First-principles data

We ran r²SCAN on ordered Ga0.5Al1.5O3 (#2) and found that its lattice thermal conductivity along the a axis at room temperature from the Boltzmann transport equation with r2SCAN is 19.74 W/(m·K), its phonon thermal conductivity along b at room temperature from r²SCAN Boltzmann transport calculations is 24.33 W/(m·K), its lattice thermal conductivity along [001] at room temperature obtained by solving the BTE with r2SCAN force constants is 22.40 W/(m·K), its thermal-conductivity-weighted median phonon mean free path at room temperature from r2SCAN BTE calculations is 95.7 nm, its direction-averaged phonon thermal conductivity of the isotopically pure crystal at room temperature from the Boltzmann transport equation with r2SCAN is 22.39 W/(m·K) and its proportion of heat-carrying phonon scattering due to four-phonon interactions in an r2SCAN BTE calculation at room temperature is 2.6 %.
We ran time-dependent r2SCAN on WRe6Ru (#187) and found that its main peak position of the TDDFT energy-loss function is 28.2 eV.